Fe2MoAl in Fm-3m / Meep, on r2SCAN / wire-grid extinction ratio (ER) at λ = 365 nm: 36.8 dB / TM transmittance of the wire-grid polarizer at 365 nm: 68 %
rhombohedral ZnGaPS in R3m / r2SCAN with independent particles and HSE06's gap, at long wavelengths / long-wavelength birefringence in the independent-particle approximation: 0.039 / zero-frequency IPA refractive index n(0): 2.62
AlICl2 in C2/m, (10-1) surface / r2SCAN+rVV10 / γ_surf: 0.11 J/m²
tetragonal GdPt₂O₄ in I4₁/a / r²SCAN / D_calc: 11.79 g/cm^3 / energy relative to the most stable decomposition products: 3 meV/atom / crystal binding energy relative to isolated atoms: 5.58 eV per atom / total density of states (TDOS) at E_F: 0.28 per eV per atom
monoclinic strontium cyanate in Cc / r²SCAN / modulus of elasticity in shear: 20 GPa / elastic modulus (E): 53 GPa
CaGdO2 in R-3m / HSE06 / highest Γ-point phonon frequency without LO–TO splitting (HSE06): 423 cm⁻¹
rhombohedral Sc₂TlP(101̄7) slab in R3̄m / r²SCAN / γ_surf: 1.08 J/m²
cubic NaTaN₂ in Fd3̄m / r²SCAN / enthalpy of formation: -1.05 eV per atom
tetragonal Ir₂TiAl in I4/mmm / r²SCAN / Fermi velocity (RMS average): 3.60 10⁵ m/s / Drude plasma frequency for E ∥ a: 4.46 eV / ħω_p,b: 4.46 eV / plasma frequency ω_p along c: 1.69 eV
CdIn2SnAs4 in I-42m, temperature: 300, mass of: Sn, mass: 72.6 / Boltzmann equation in r2SCAN+rVV10, with Sn's mass set to 72.6 / mean relative phonon linewidth at 300 K (BTE, r2SCAN, one element's mass changed): 1.26 % / relative coherence contribution to the lattice thermal conductivity at 300 K (BTE, r2SCAN, one element's mass changed): 0.79 % / four-phonon scattering fraction for heat-carrying modes at 300 K from the Boltzmann transport equation with r2SCAN and an altered atomic mass for one element: 18.9 % / mean free path above which phonons carry half of the heat at 300 K (Boltzmann transport equation, r²SCAN, altered mass for one element): 345.6 nm
Cs2LiTmCl6 in Fm-3m / r²SCAN / enthalpy of formation: -2.47 eV per atom
monoclinic BiTe₂ in C2/m / r2SCAN+rVV10 / modulus of elasticity in shear: 14 GPa / elastic modulus (E): 36 GPa